Mo (Im-3m), F-N pair (F off-centre on a vacant Mo site and interstitial N), 108-site supercell, 2.76 Å apart, sharing 2 host neighbours, F beside 5 Mo, N beside 4 Mo by DFT-r2SCAN → change in relaxation volume upon pair formation 0.9 Å3, largest displacement among the host lattice atoms 0.37 Å, q_Bader(F) -0.80 e, minimum F-Mo distance 2.17 Å, displacement of F from the ideal lattice site 1.13 Å, q_Bader(N) -1.49 e
hydroxylated (101) surface of α-cristobalite SiO₂, 4.9 OH nm⁻², all single silanols, reaction O-ZnCl* + H → O-Zn* + HCl (ligand's removal by a hydrogen atom; following O-H* + ZnCl2 → O-ZnCl* + HCl; the grafted Zn is bonded to one O and one OH of the surface), A = 1.63 nm² per surface cell by rev-vdW-DF2//r2SCAN+rVV10 (remark: not checked against measurements) → E_ads of the unreacted molecule (negative = bound) -0.04 eV, energy of the separated products relative to the separated reactants 0.05 eV, reaction energy from separated reactants to adsorbed products, before desorption -0.49 eV, energy required to desorb the gaseous product 0.54 eV
ordered Hf₀.₅Zr₀.₅O₂ (#7), Al_Hf–Ta_Hf pair, ordered alloy, ground-state structure in each charge state by DFT-HSE06 (remark: the supercell may bias an open shell's anisotropy; not checked against measurements) → formation enthalpy change ΔHf of the defect (q = +1, EF = E_VBM) at -1.5% hydrostatic volumetric strain -128 meV, formation enthalpy change ΔHf of the defect (q = +1, EF = E_VBM) at +1.5% hydrostatic volumetric strain 98 meV, formation enthalpy change of the defect in charge state +1 with -2% equibiaxial strain in the (001) plane, Fermi energy at the valence-band edge -305 meV, formation enthalpy change of the defect in charge state +1 with +2% equibiaxial strain in the (001) plane, Fermi energy at the valence-band edge 89 meV, formation energy change ΔE_form at the VBM for defect charge +1 (uniaxial stress ∥ [100], -1% strain) -5 meV, formation energy change ΔE_form at the VBM for defect charge +1 (uniaxial stress ∥ [100], +1% strain) -21 meV
interfacial N dangling bond backed by three Ga, with F added, in Si₃N₄ on the polar faces of GaN, 1.1 Å from the Si₃N₄/N-face GaN(0001̄) interface (interface 2), on the GaN side by DFT-HSE06 (remark: one site in one model; the site was built around H, so may be tight; a lower structure may be missing; not checked against measurements) → energy gain on capture of a free F atom (positive if bound) without change of the charge state 0 2.50 eV, fluorine binding energy referenced to the free atom (Fermi energy at the GaN valence-band maximum, positive if favourable) 2.50 eV, E_bind(F) (isolated-atom reference, exothermic positive, EF at midgap of GaN) 2.26 eV
InAs (indium monoarsenide) (#216), constant hydrostatic P = 4 GPa, tension ∥ [100], other σij relaxed, σ and ε referenced to the state under P alone by DFT-r2SCAN (remark: past the first instability in r2SCAN) → bond distance r_In–As (bond with the largest elongation, ε_tensile = 22.5%) 2.695 Å, bond distance r_In–As (bond with the largest elongation, ε_tensile = 25%) 2.712 Å, bond distance r_In–As (bond with the largest elongation, ε_tensile = 27.5%) 2.727 Å, bond distance r_In–As (bond with the largest elongation, ε_tensile = 30%) 2.740 Å, bond distance r_In–As (bond with the largest elongation, ε_tensile = 32.5%) 2.753 Å, bond distance r_In–As (bond with the largest elongation, ε_tensile = 35%) 2.760 Å
perovskite cell of 8 BaZrO₃ units with 1 of its barium atoms replaced by cadmium, σ = 0, SG Pm, apc ≤ bpc ≤ cpc, single-domain, T = 0 K, constant strain by DFT (LDA) (remark: the same calculation in r2SCAN+rVV10 missed its lab check; the cell is polar, so this may be a frozen ferroelectric's response) → avg. static dielectric constant κ 37.6, zero-frequency relative permittivity along a 39.1, static εr along b 38.3, static permittivity parallel to the c axis 35.4
amorphous indium gallium zinc oxide with an atomic ratio of In:Ga:Zn = 4:1:1, O atom (bonded to 3 In and 1 Ga; 3.60 Å from the defect) at interstitial H (charge -1; as a hydroxyl; nearest metals Zn at 2.4 Å, In at 2.7 Å, In at 3.1 Å, Ga at 3.1 Å and Ga at 3.2 Å) by DFT-r2SCAN (remark: such values missed their lab check; a learned potential made the glass; it may ionize in a larger cell; metals trap two of the electrons, and in HSE06 such forms are almost never as stable as charge +1; includes a lasting rearrangement of the glass) → ¹⁷O quadrupole coupling constant (C_Q) -2.67 MHz, EFG asymmetry parameter η 0.53
bare (100)-oriented TiN surface, ordered monolayer of the thiol C7H8S (R-SH → RS* + ½ H2, R = benzyl) by optB88-vdW on rev-vdW-DF2 geometries (remark: not checked against measurements; a small difference, which magnifies errors) → reaction energy ΔEr per molecule inserted into the monolayer (from 3.20 to 3.74 molecules/nm², negative if downhill) -1.9 eV, reaction energy ΔEr per molecule inserted into the monolayer (from 3.74 to 4.48 molecules/nm², negative if downhill) -1.4 eV